First-principles data

the hexagonal YSi2(10-11)/wurtzite-derived Zn2PN3(100) interface was studied in r2SCAN+rVV10, where its minimum atom–atom distance between film and substrate equals 1.81 Å and its interfacial dipole equals 0.609 eV.
Within HSE06 with r2SCAN's spin-orbit shift, MoTe2 on GeSe is found to have a computed band gap of GeSe of 1.82 eV and a computed band gap of MoTe2 of 1.37 eV.